First-principles data

orthorhombic hafnium dioxide (HfO2) (Pca2_1), Vac_O–Vac_O center, charge -1, spin 1/2, on the O site with 4 Hf at a mean 2.18 Å and the O site with 4 Hf at a mean 2.18 Å, about C1 symmetry, nucleus: Hf with 6 O at 2.09 to 2.33 Å, 3.39 Å from the atom with the most spin / PBEsol on HSE06 geometries (remark: hardly checked against measurements for such a metal; this charge is never the stable one; the electron may be partly the host's own; the orbital term is left out, and may be large; the isotropic part lacks core polarization) / isotropic ¹⁷⁷Hf hyperfine coupling a: -9.90 MHz / axial ¹⁷⁷Hf hyperfine coupling b (A∥ = a + 2b): -1.98 MHz